Computed values

formula & symmetry & case & expt. & method & remark & result \\
\hline
Li$_2$CaCu$_2$P$_2$ & R-3m, no. 166 & - & - & DFT-HSE06 & - & calculated electronic band gap 0.10 eV \\
calcium metaantimonate & P6$_3$/mcm, no. 193 & - & CaSb2O6 (layered structure, P-31m): band gap 3.6 eV & GW (G0W0@r2SCAN) & - & calculated electronic band gap 5.41 eV \\
NaGe2H2(OH) & P-3m1 & - & - & r2SCAN with spin-orbit coupling & - & VBM spin splitting (r2SCAN) 0.000 meV; α$_R$ (VBM, r2SCAN) 0.00 eV Å; CBM spin splitting (r2SCAN) 0.000 meV; Rashba parameter at the conduction band minimum (r2SCAN) 0.00 eV Å; valence-band-edge valley splitting calculated with r²SCAN 0.000 meV \\
SrFeAsH & P4/nmm, no. 129 & - & - & DFT-r2SCAN & - & electron effective mass m* 0.63 mₑ \\
ThAuSn & P6$_3$/mmc, no. 194 & - & - & DFT-r2SCAN & - & cell volume per atom 25.4 A^3/atom \\
SrPd$_9$Sb$_2$P$_3$ & P6$_3$/mmc, no. 194 & element: Sr & - & a learned potential, harmonic, on a structure that the potential relaxed and DFT didn't & - & frequency of the softest zone-centre optic mode with a machine-learning interatomic potential (negative when imaginary) 28 cm⁻¹; highest Γ-point phonon frequency without LO-TO splitting (machine-learning potential) 419 cm⁻¹; phonon ω$_{min}$ over cell-doubling q (ML potential, < 0 if imaginary) 27 cm⁻¹; most negative phonon frequency (MLIP, 0 if no imaginary modes) 0 cm⁻¹; maximum phonon frequency (machine-learning potential) 420 cm⁻¹; average phonon frequency from a machine-learning interatomic potential 158 cm⁻¹ \\
Li$_2$GeTe$_2$ & P-3m1, no. 164 & - & - & r2SCAN+rVV10 & without LO-TO splitting & highest Γ-point phonon frequency 357 cm⁻¹ \\
magnesium indium selenide & P-1, no. 2 & - & - & r2SCAN+rVV10 & - & cell volume per atom 27.2 A^3/atom \\
LuTi$_3$H$_8$ & Pm-3m, no. 221 & - & - & PBEsol with the coupling to phonons & - & linear specific heat coefficient 16.56 mJ/(mol K²) \\
LiBaTeF & P4/nmm & - & - & DFT-r2SCAN & - & cell volume per atom 24.8 A^3/atom \\
TeO2Cl2 & Cmce & - & - & r2SCAN+D4 & - & cell volume per atom 19.6 A^3/atom \\
Fe$_4$Al & R-3m, no. 166 & - & - & DFT-r2SCAN & - & D$_{calc}$ 6.94 g/cc; energy above the lowest-energy combination of other phases 1 meV per atom; crystal binding energy relative to isolated atoms 4.61 eV/atom; total density of states (TDOS) at E$_F$ 0.60 per eV per atom \\
RbRuAs & P4/nmm, no. 129 & - & - & r2SCAN+rVV10 & - & D$_{calc}$ 4.59 g/cc; energy above the lowest-energy combination of other phases -8 meV per atom; crystal binding energy relative to isolated atoms 3.95 eV/atom; total density of states (TDOS) at E$_F$ 0.58 per eV per atom \\
Ca$_3$Sn$_2$Se$_5$ & R-3m, no. 166 & - & - & DD-r2SCANH with spin-orbit coupling & - & calculated electronic band gap 1.20 eV \\
K$_2$ZnGeSe$_4$ & I-4, no. 82 & - & - & DFT-HSE06 & - & calculated smallest direct band-gap energy E$_g$,dir 2.66 eV \\
BaB$_2$S$_4$ & P4/nbm, no. 125 & - & - & DFT-HSE06 & - & calculated electronic band gap 3.36 eV \\